Computed values

Compound & Functional & Specific interface energy γ$_{i}$ [J m⁻²] \\
\hline
Er3Si5 on AlGaSb2(001) & r²SCAN & 0.363 \\
NbSi$_{2}$ contact to InAs (100) & r²SCAN & 1.26 \\
Ti$_{5}$Si$_{3}$ contact to Si (110), with segregated Sn & r²SCAN & 0.839 \\
Mg on AlGaSb2(001) & r²SCAN & 0.118 \\
PtSi contact to Si (100), with segregated Al & r²SCAN & 0.633 \\
NiSb contact to InGaAs$_{2}$ (110) & r²SCAN & 0.829 \\
IrGe on InGaP2(001) & r²SCAN & 0.858 \\
Rh contact to InGaAs$_{2}$ (001) & r²SCAN & 0.0860 \\
Rh on Ga2AsP(001) & r²SCAN & -0.462 \\
Pt contact to GaP (110) & r²SCAN & -0.852 \\
HfSi$_{2}$ contact to Ga$_{2}$AsP (001) & r²SCAN & -0.253 \\
Sn contact to AlP (001) & r²SCAN & 0.676 \\
Be on SiGe(001) & r²SCAN & 1.61 \\
CoSi2 on In2AsP(110) & r²SCAN & 1.38 \\
Er$_{3}$Si$_{5}$ contact to CdSe (0001) & r²SCAN & -1.14 \\
Tm contact to InAs (110) & r²SCAN & -2.94 \\